First-principles data

With r²SCAN, we obtain for trigonal CoNi2Ga3 in P-3m1 (spin-unpolarized) an energy of formation of -0.3 eV per atom.
Calculations on tetragonal Mg2Ir5ZnB2 in P4/mbm with r²SCAN yield an energy of formation of -0.5 eV per atom.
With r²SCAN, we obtain for La4CuAl3O12 in R-3c an energy of formation of -3.2 eV per atom.
Calculations on monoclinic Pd7RhS8 in Pm with r²SCAN yield an energy of formation of -0.4 eV per atom.
Calculations on orthorhombic CuNbSe2 in Pnnm with r2SCAN+rVV10 yield an energy of formation of -0.7 eV per atom.
Calculations on Ga5Al3SiO14 in R3 with r²SCAN yield an energy of formation of -2.6 eV per atom.
Calculations on Rb4NaLi3O4 in Cm with r2SCAN+rVV10 yield an energy of formation of -1.5 eV per atom.
With r2SCAN+rVV10, we obtain for In4Al2S9 in P21 an energy of formation of -0.9 eV per atom.
With r²SCAN, we obtain for monoclinic CoCu4Ge in P21/m (spin-unpolarized) an energy of formation of 0.1 eV per atom.
Calculations on Gd2Zr2O7 in Amm2 with r²SCAN yield an energy of formation of -3.7 eV per atom.
With r2SCANh, we obtain for La16Ir15AsO48 in P1 an energy of formation of -2.3 eV per atom.
With HSE06+D3, we obtain for rhombohedral LuGaS2 in R-3m an energy of formation of -1.5 eV per atom.
Calculations on tetragonal Zr5CoRhIn in P4/mmm with r²SCAN yield an energy of formation of -0.4 eV per atom.
Calculations on Zr4Co7Si6 in Im-3m with r²SCAN yield an energy of formation of -0.7 eV per atom.
Calculations on monoclinic HfV3OF17 in Pc with r2SCAN+U+rVV10 yield an energy of formation of -3.0 eV per atom.
Calculations on hexagonal Zn3Ga6AlGe3N13 in P63 with r²SCAN yield an energy of formation of -0.5 eV per atom.
With r²SCAN, we obtain for InGeF7 in P21 an energy of formation of -2.7 eV per atom.
With r2SCAN+U, we obtain for tetragonal copper(II) metaborate (CuB2O4) in I-42d an energy of formation of -2.2 eV per atom.
Calculations on orthorhombic Zr4Ga3Si4 in Cmcm with r²SCAN yield an energy of formation of -0.7 eV per atom.
Calculations on orthorhombic CoNi4BiSb4 in Cmcm with r²SCAN yield an energy of formation of -0.2 eV per atom.
Calculations on tetragonal Sr5Ti4TaN10 in P4/n with r²SCAN yield an energy of formation of -1.6 eV per atom.
Calculations on tetragonal BeAlCrO4 in P4122 with r²SCAN yield an energy of formation of -2.9 eV per atom.
Calculations on cubic Zr3Pt in Pm-3n with r²SCAN yield an energy of formation of -0.6 eV per atom.
Calculations on rhombohedral W3TeS5 in R3m with r²SCAN yield an energy of formation of -0.7 eV per atom.
Calculations on orthorhombic Ta4Ni2Pt3 in Immm with r²SCAN yield an energy of formation of -0.5 eV per atom.
With r2SCAN+U, we obtain for Ho2Mn2O7 in Imm2 an energy of formation of -2.9 eV per atom.
With r²SCAN, we obtain for orthorhombic Ba2LaC10O3 in Pmm2 an energy of formation of -1.1 eV per atom.
Calculations on monoclinic Ta20Si13 in C2/c with r²SCAN yield an energy of formation of -0.6 eV per atom.
Calculations on orthorhombic Mg8(TeO4)(SO4)7 in Cmm2 with r2SCAN0 yield an energy of formation of -2.1 eV per atom.
With r²SCAN, we obtain for hexagonal Ti3W2Si3C in P63/mcm an energy of formation of -0.7 eV per atom.
With r2SCAN+rVV10, we obtain for orthorhombic BaCd2Te3 in Pmn21 an energy of formation of -1.0 eV per atom.
Calculations on orthorhombic Cs2SnTe4 in Pnma with PBEsol yield an energy of formation of -0.6 eV per atom.